Formula, Case, Method, Remark, Isotropic ¹³⁷Ba hyperfine coupling a [MHz], Anisotropic ¹³⁷Ba hyperfine parameter b (A∥ = a + 2b) [MHz]
baddeleyite-type HfO₂, "S-Ba pair (S_O–Ba_Hf), charge -1, spin 1/2, on the O site with 3 Hf at a mean 2.08 Å, about C1 symmetry, nucleus: Ba with 6 O at 2.36 to 2.61 Å and 1 S at 2.97 Å, part of the defect, 2.97 Å from the atom with the most spin", HSE, this charge is never the stable one; the isotropic part lacks core polarization, 54.1, 19.3